Calculated properties

Si2GeSn [P-6m2, No. 187], lead on the tin site, 1/8 substitution | LDA | density of states within about 0.4 eV of the Fermi level: 0.125 states/eV per atom
TiTaCo6 [P4/mmm], Zr substituting for Ta, 1 in 4 | r2SCAN | density of states within about 0.4 eV of the Fermi level: 0.930 states/eV per atom
TiTaNbAl9 [Fmm2], In substituting for Al (next to 8 Al, 2 Ta and 2 Ti), 3.7% In | PBE | density of states within about 0.4 eV of the Fermi level: 0.280 states/eV per atom
CSi3 [P3m1, No. 156], arsenic on the silicon site (next to 1 C), 1/27 substitution | LDA | density of states within about 0.4 eV of the Fermi level: 0.215 states/eV per atom
tetragonal LaC2, nitrogen on the carbon site, 1/16 substitution | r2SCAN+rVV10 | density of states within about 0.4 eV of the Fermi level: 0.324 states/eV per atom
lanthanum ruthenium silicide LaRu3Si2 [P6/mmm, No. 191], gallium on the silicon site, x_Ga = 25% | LDA | density of states within about 0.4 eV of the Fermi level: 0.922 states/eV per atom
Fe2P-type Pd2Ge | PBEsol | density of states within about 0.4 eV of the Fermi level: 0.229 states/eV per atom
Pt2SSe3 [P3m1, No. 156], neutral vacant selenium site (site 2 of 3), 24-atom simulation cell | LDA | density of states within about 0.4 eV of the Fermi level: 0.282 states/eV per atom
Si2CGe [P3m1], Ga substituting for Si (next to 4 C), 25% Ga | revPBE | density of states within about 0.4 eV of the Fermi level: 0.143 states/eV per atom
Ta2WMoP4 [Cm], As substituting for P (next to 2 Mo and 4 Ta), 25% As | r2SCAN+rVV10 | density of states within about 0.4 eV of the Fermi level: 0.408 states/eV per atom
TaNbN2 [Cm], neutral Ta vacancy (site 1 of 2), 24-atom cell | LAK | density of states within about 0.4 eV of the Fermi level: 0.181 states/eV per atom
C54 TiSi2 [Fddd], In substituting for Si, under +2.4% of biaxial strain in the (001) plane, 1 in 24 | PBE | density of states within about 0.4 eV of the Fermi level: 0.400 states/eV per atom
W3Mo5 intermetallic [Pmmm, No. 47], niobium on the tungsten site (next to 6 Mo and 2 W), x_Nb = 8.33% | optB88-vdW | density of states within about 0.4 eV of the Fermi level: 0.576 states/eV per atom
FeZrHf2Sc3Te2 [Amm2, No. 38] | r2SCAN | density of states within about 0.4 eV of the Fermi level: 0.780 states/eV per atom | spin polarisation near the Fermi level: -6.54 %
palladium selenide PdSe [P6_3/mmc, No. 194], (11-20) face, 5.7-Å-thick slab | BLYP | density of states within about 0.4 eV of the Fermi level: 0.598 states/eV per atom
niobium tungsten selenide NbWSe4 [P-6m2, No. 187], neutral vacant selenium site (next to 3 Nb), 24-atom simulation cell | GFN1-xTB (tight binding) | density of states within about 0.4 eV of the Fermi level: 0.600 states/eV per atom
body-centered cubic K | PBE | density of states within about 0.4 eV of the Fermi level: 0.774 states/eV per atom | Drude plasma energy (mean over directions): 4.160 eV | resistivity times mean free path, ρλ (mean over directions): 22.42 10⁻¹⁶ Ω m²; vs experiment: plasma energy 3.84 eV (300 K, extrapolated from infrared, Drude fit from infrared)
LuGa3 intermetallic [Pm-3m, No. 221] | PBE (remark: doubtful: the k-mesh, or the interpolation on it, may be too coarse) | density of states within about 0.4 eV of the Fermi level: 0.350 states/eV per atom
NbTaAgLiTe6 [Cm, No. 8] | revPBE | density of states within about 0.4 eV of the Fermi level: 0.251 states/eV per atom
titanium gallium oxide TiGaO3 [R3c, No. 161] | SCAN | density of states within about 0.4 eV of the Fermi level: 0.506 states/eV per atom | spin polarisation near the Fermi level: 98.67 % | largest spin moment on one atom: 0.878 μB
hafnium zirconium carbide HfZrC [Pmn2_1, No. 31], tungsten on the hafnium site, 1/8 substitution | optB86b-vdW | density of states within about 0.4 eV of the Fermi level: 0.599 states/eV per atom
zirconium selenide ZrSe3 [P2_1/m, No. 11], neutral interstitial selenium, 32-atom simulation cell | r2SCAN | density of states within about 0.4 eV of the Fermi level: 0.126 states/eV per atom
strontium palladium arsenide SrPd2As2 [P4/mmm, No. 123] | r2SCAN | density of states within about 0.4 eV of the Fermi level: 0.362 states/eV per atom
PdTeSe [P3m1, No. 156], sulfur on the selenium site (site 1 of 3), 1/12 substitution | optB88-vdW | density of states within about 0.4 eV of the Fermi level: 0.474 states/eV per atom